Calculated properties

crystal  symmetry  case  theory  remark  result
hafnia (HfO2)  No. 29  La_{Hf}-Ta_{Hf}, charge -1, spin 1/2, about C1 symmetry, nucleus: Hf with 7 O at 2.04 to 2.23 Å, 3.5 Å from the atom with the most spin  PBEsol on HSE06 geometries  the electron may be partly the host's own  N↑ − N↓ in the atom's Voronoi cell 0.007 electrons
bimolecular gas-phase insertion step SiHCl + AlF3 → Al(SiHClF)F2  -  -  transition-state theory with Eckart tunneling on PBE0-D3(BJ)//ωB97X-D3(BJ)  the same calculation in ωB97M-V missed its lab check on rates; in ωB97M-V at 300 °C it's limited by collisions, so only an upper bound; overstated, as the saddle lies below the reactants; may be far slower at low pressure  log10 of the high-pressure-limit rate constant (cm³ molecule⁻¹ s⁻¹) at 100 °C -9.4; log10 of the high-pressure-limit rate constant (cm³ molecule⁻¹ s⁻¹) at 200 °C -9.4; log10 of the high-pressure-limit rate constant (cm³ molecule⁻¹ s⁻¹) at 300 °C -9.3; log10 of the high-pressure-limit rate constant (cm³ molecule⁻¹ s⁻¹) at 400 °C -9.3
breakdown of CHCHCH already adsorbed on iridium (100) into C2H2* and CH*  -  -  rev-vdW-DF2  -  d(C–C) at the saddle point for the bond being cleaved 2.02 Å; modulus of the imaginary harmonic frequency of the transition structure on a rigid slab 326 1/cm; net QTAIM charge on the adsorbate in the transition state -0.51 e; zero-point energy contribution to the forward activation barrier -0.08 eV
Ta  P42/mnm  Cr migration by the interstitial mechanism  RPBE on r2SCAN geometries  not checked against measurements  transition-state solution energy of Cr, highest saddle, vs. elemental bulk Cr 3.61 eV
Si-doped BAs (F-43m, 5.7×10²⁰ cm⁻³, 1.56% of As sites substituted)  -  regularly spaced neutral dopants, constrained to the pristine r2SCAN cell, no SO coupling  DFT (r2SCAN)  the same calculation in HSE06 missed its lab check  theoretical doping-induced band gap change between the host-like band edges -0.038 eV
In-Ga-Zn oxide (amorphous, 3:1:1 metal atomic ratio)  -  O atom (bonded to 1 In, 1 Ga and 1 Zn; 3.45 Å from the defect) at interstitial H (charge -1; as H on metal; nearest metals Zn at 1.6 Å, In at 2.0 Å, In at 2.7 Å, Ga at 3.1 Å and In at 3.4 Å)  DFT (r2SCAN)  such values missed their lab check; a learned potential made the glass; usually not the lowest form at this charge  nuclear quadrupole coupling constant C_Q of ¹⁷O 5.33 MHz; EFG tensor asymmetry 0.39
cadmium telluride (CdTe)  -  Mo_{Cd}, net magnetization 3 μB (q = +1), 4 μB (q = 0)  DD-r2SCAN + one-dimensional multiphonon theory with HSE06 coupling  from an extrapolated curve; other routes probably dominate; such values missed their lab check badly, and real capture can be far faster  direct nonradiative multiphonon electron capture cross section at T = 300 K, initial charge state +1 2.1e-22 cm²
Nb4N3  I4/mmm  interstitial Os  RPBE on r2SCAN geometries  not checked against measurements  E_sol(Os) vs. bulk Os 6.07 eV
Li+Ti co-substituted AlN in the zinc blende structure (cation site fractions: Li 8.33%, Ti 16.7%)  -  stress-free, Al36Ti8Li4N48 SQS supercell, one configuration  r2SCAN+rVV10  -  average Bader charge per Al atom 2.49 e; average Bader charge per Li atom 0.87 e; average Bader charge per Ti atom 2.01 e; average Bader charge per N atom -2.27 e
AlAs(110), otherwise clean  -  reaction CH3* + H* → CH4(g) (recombinative desorption) at two top atoms that face each other across a trough (Al-CH3 and As-H), simulation box cross-sectional area: 1.36 nm2  transition-state theory on r2SCAN+rVV10  this method missed its lab check on barriers  common logarithm of the barrier-crossing rate coefficient in s⁻¹ at 400 °C 4.5; common logarithm of the barrier-crossing rate coefficient in s⁻¹ at 550 °C 5.9; common logarithm of the barrier-crossing rate coefficient in s⁻¹ at 700 °C 6.8
GaAlSb2  No. 115  P_{Al}, atomically ordered alloy, each species in equilibrium with its pure elemental phase  hybrid DFT (HSE06)  not checked against measurements  formation energy ΔE_f with the Fermi level at the center of the bandgap 2.28 eV; equilibrium charge state for a mid-gap Fermi level 1 e; E_form at the VBM (q = +2) 1.38 eV; E_form at the VBM (q = +1) 1.73 eV; E_form at the VBM (q = 0) 2.44 eV
bixbyite indium(III) oxide  No. 206  N_{O}-Ti_{In}, charge +3, C1 symmetry, local vibrational mode: the highest of 2 found about its light atoms, mainly a stretch of O-N  RPBE at r2SCAN's lattice  its lab check passed, but had no case like this  vibrational frequency in the harmonic approximation 1045 1/cm
initially bare tetragonal SrTiO3(001), TiO2-ended, after adsorbing 0.8 HBr per nm²  -  1.21 nm² cell  r2SCAN+rVV10  -  mean net atomic charge (Bader) of added H with 1 O neighbours 0.59 e; average H–O distance for added H with 1 bonded O neighbours 0.969 Å
NbAl3  I4/mmm  Pd migration by the vacancy mechanism, on Al's site, paired with a vacancy of Al  PBEsol on r2SCAN geometries  not checked against measurements; activation energies built on it missed their lab check  migration barrier within the (001) plane 1.97 eV; upper-bound activation energy for migration in three dimensions 2.05 eV; highest saddle-point energy for solute jumps, relative to the most stable solute–vacancy pair 1.98 eV
hydroxylated α-Al2O3(0001) (15.3 bridging OH nm⁻²)  -  reaction O-H* + SiH3Me → O-SiH2Me* + H2 (first ligand exchange), simulation box cross-sectional area: 1.37 nm2  r2SCAN+rVV10  -  change in slab dipole per cell along the outward normal from before to after the step, once any volatile product has left -0.10 e Å
hydroxylated monoclinic ZrO2 (-111) facet with 4.5 μ-OH groups per nm²  -  O atom (bonded to C, and to Zr of the surface; one of 2 alike) of intact adsorbed CO2, adsorption density 0.75 nm⁻²  r2SCAN ΔSCF on r2SCAN+rVV10 geometries  not checked against measurements; a bond of the surface opens  O 1s core-level shift (CLS) from the line of O bound to C in gas-phase CO2 -4.87 eV; ΔBE_initial(O 1s) vs. O bonded to C in CO2(g) -2.24 eV; final-state component ΔE_final of the O 1s shift from O bonded to C in CO2 gas -2.63 eV
a-Ga-Zn-O (cation ratio Ga:Zn = 2:1)  -  O atom (neighbours Ga at 1.81 Å (which has 4 O), Ga at 1.85 Å (4 O), Ga at 2.17 Å (4 O); 2.59 Å from the defect) at an O vacancy with one H 2.6 Å away (charge -1; as H on metal; the missing O was bonded to 3 Ga; the metals nearest to the vacant site are Ga at 1.4 Å, Ga at 1.6 Å, Ga at 2.2 Å, Ga at 3.4 Å and Zn at 3.4 Å)  LAK ΔSCF on r2SCAN geometries  not checked against measurements; a learned potential made the glass; metals trap two of the electrons; without the cell's charged background, about 0.2 eV higher per unit of positive charge  ΔE_B(O 1s) with respect to the pristine-film O average -0.17 eV
HfF4(100) with an extra HfF4 formula unit  -  ligand transfer F* + Hhfac → hfac* + HF, which hands hfac to the added Hf atom (originally bonded to 6 F), periodic surface cell, 1.52 nm² in area  RPBE//r2SCAN+rVV10  not checked against measurements  most strongly bound state energy found, relative to the isolated reactants 0.65 eV
monoclinic gallium(III) oxide  -  Hf_{Ga}-V_{Ga}, at Ga sites with 4 O neighbors (average 1.84 Å) and 4 O neighbors (average 1.84 Å), spin moment 1 μB in the -1 charge state and 0 μB in the -2 charge state, with the -1 charge state in a metastable structure  DD-r2SCAN  it has rearranged away from the named sites; one charge is never the lowest (negative U); such barriers missed their lab check, and real ones can be far lower  classical electron trapping barrier from configuration-coordinate potential energy curves, defect charge -1 before capture 0.55 eV; Marcus-theory energy barrier to electron capture, initial charge -1 0.60 eV
F migration along the hcp Ru (11-22)[1-100] symmetric tilt GB  -  -  RPBE  the same calculation in r2SCAN missed its lab check  activation energy Q for diffusion parallel to [1-100], incl. any defect formation 2.45 eV; activation energy Q for diffusion parallel to [11-2-3], incl. any defect formation 1.75 eV; minimum activation energy over directions, referenced to bulk diffusion -0.20 eV; ΔQ + E_seg for the direction of lowest activation energy, with ΔQ = Q_gb − Q_bulk -1.12 eV
a shorted capacitor of wurtzite GaN (0001) between V-ended VN(111) electrodes  -  8 cation planes thick, rock-salt VN strained to fit the film, single domain  r2SCAN+rVV10  not checked against measurements  bulk value of the average out-of-plane cation–anion polar shift 0.64 Å
O2 adsorbed at the bare (100) facet of ZrN  -  0.73 intact molecules per nm²  RPBE  -  closest bonding distance of adsorbate O to surface Zr 2.07 Å
Si2Cl6 on fluorinated anatase TiO2(101), 5.2 terminal + 5.2 bridging F per nm²  -  0.86 intact molecules per nm²  HSE06-D3//r2SCAN+rVV10  not checked against measurements  E_ad (negative values indicate attraction to the surface) -0.69 eV
reaction NiCp(NO)* → Ni(cyclo[CCHCHCHCH])(NO)* + H* on Ni/Si-terminated NiSi(111) precovered with 2.6 Si per nm²  -  slab area 1.16 × 10⁻¹⁴ cm² per cell  RPBE//rev-vdW-DF2  -  transition-state energy relative to the gas-phase reactant 1.02 eV
In-Ga-Zn oxide (amorphous, 2:1:2 metal atomic ratio)  -  O atom (neighbours Ga at 1.85 Å (which has 4 O), Zn at 2.04 Å (3 O), In at 2.18 Å (5 O), Zn at 2.43 Å (5 O); 3.59 Å from the defect) at an O vacancy with one H 3.5 Å away (charge -1; as H on metal; the missing O was bonded to 2 In and 1 Zn; the metals nearest to the vacant site are In at 1.6 Å, Zn at 1.7 Å, Zn at 1.8 Å, In at 3.6 Å and Zn at 4.0 Å)  HSE06 on r2SCAN geometries  such values missed their lab check; a learned potential made the glass; metals trap two of the electrons, and in HSE06 such forms are almost never as stable as charge +1  nuclear quadrupole coupling constant C_Q of ¹⁷O 3.92 MHz; EFG tensor asymmetry 0.82
zirconium disilicide (ZrSi2)  No. 63  vacancy-mediated Au diffusion, substitutional on the Si site, bound to V_Si, lattice parameters c < a < b  DFT (r2SCAN)  not checked against measurements; activation energies built on it missed their lab check  migration barrier E_m (∥ [100]) 1.41 eV; upper-bound migration barrier for diffusion in the (010) plane 1.43 eV; upper-bound activation energy for migration in three dimensions 2.37 eV; highest saddle-point energy for solute jumps, relative to the most stable solute–vacancy pair 1.36 eV
RhAl  Pm-3m  Mo migration by the vacancy mechanism, on Rh's site, paired with a vacancy of Rh  DFT (r2SCAN)  this method missed its lab check  activation energy for diffusion with a frozen-in vacancy concentration 3.57 eV
a single Mg adatom at a B step (with a triangular microfacet) of Pd(111)  -  -  RPBE  the same calculation in r2SCAN+rVV10 missed its lab check on barriers; the slab's magnetism may be an artefact  upper-terrace diffusion barrier (hopping) 0.081 eV; hop barrier for an adatom attached at the step's foot, moving along the step 0.233 eV; step-edge crossing barrier for a downward hop, referenced to the adatom at the upper edge 0.556 eV; Schwoebel barrier for hopping over the step edge (descent saddle less terrace saddle) 0.533 eV; step-down diffusion barrier via atomic exchange, relative to the upper-edge site 0.244 eV; step-edge (Ehrlich–Schwoebel) barrier for interlayer exchange, descent saddle minus terrace saddle 0.221 eV
gas-phase dissociative ionization e⁻ + Me2S → SMe⁺ (rearranged) + CH3 + 2 e⁻  -  parent molecule: dimethyl sulfide  PBE0-D3(BJ)//ωB97X-D3(BJ)  not checked against measurements  thermochemical threshold E_th(0 K) 11.04 eV
MgZnO2 (Pmc21) with 6.25% of the Zn sites occupied by Al (1.3×10²¹ cm⁻³)  -  neutral dopants arranged periodically in an ordered alloy, fixed undoped r2SCAN cell, without spin-orbit interaction  DFT (r2SCAN)  not checked against measurements  ε_F − ε_c 1.091 eV
shorted MIM capacitor with Ir(110) electrodes and a tetragonal (P42/nmc) ZrO2(100) dielectric  -  8 cation monolayers, lattice of the polar phase, pc indices, fourfold axis in the plane, pointing along the polar phase's long axis, fcc Ir pseudomorphically strained to the film, abrupt interfaces, one domain  PBEsol on r2SCAN+rVV10 geometries  not checked against measurements  out-of-plane E-field magnitude inside the film 0.4 MV/cm
gaseous TaO(OH)  -  name: hydroxooxotantalum  binary-encounter-Bethe (BEB) theory on G0W0 levels//ωB97X-D3(BJ)  not checked against measurements; spin-contaminated  Maxwellian EII rate coefficient at kT_e = 2 eV 7.5e-16 m³/s; Maxwellian EII rate coefficient at kT_e = 3 eV 4e-15 m³/s; Maxwellian EII rate coefficient at kT_e = 5 eV 1.8e-14 m³/s; Maxwellian EII rate coefficient at kT_e = 10 eV 7.5e-14 m³/s